lead tin sulfide PbSnS₂, two-dimensional crystal
functional: DFT-PBE
remark: doubtful
ionization energy: 4.76 eV

WSSe, sheet, -1% biaxial strain in its plane
functional: DFT (r2SCAN)
remark: doubtful
ionization energy: 5.94 eV

GaTe, sheet, on the lattice of GaSe
functional: SCAN
ionization energy: 4.51 eV

InSe, sheet, +0.75% biaxial strain in its plane
functional: HSE06@PBE
ionization energy: 6.34 eV

Bi₂SbAsSe₃Te₃, two-dimensional crystal, ε_biax = -2% in plane
functional: DFT-PBEsol
remark: doubtful
ionization energy: 5.33 eV

SnGeBi₄Te₈, two-dimensional crystal, uniaxially strained in-plane by +2%, normal to a shortest lattice vector
functional: DFT-PBEsol
remark: doubtful: the k-points may have missed a band edge, or a crossing of bands
ionization energy: 5.16 eV

molybdenum telluride MoTe₂, two-dimensional crystal, uniaxially strained in-plane by -1.6%, normal to a shortest lattice vector
functional: DFT (LDA)
ionization energy: 5.07 eV

Ge₂BiSb₃Te₈, two-dimensional crystal, ε_biax = +2.25% in plane
functional: DFT-PBE
remark: doubtful
ionization energy: 4.70 eV

PbTiCl3I3, sheet
functional: DFT-PBEsol
ionization energy: 6.38 eV

Ge₂Bi₃SbTe₈, two-dimensional crystal, ε_biax = +3% in plane
functional: DFT (r2SCAN)
remark: doubtful
ionization energy: 5.38 eV

PbPTe₃, two-dimensional crystal
functional: HSE06@PBE
ionization energy: 5.24 eV

GeS₂, two-dimensional crystal
functional: PBE+SOC
ionization energy: 5.59 eV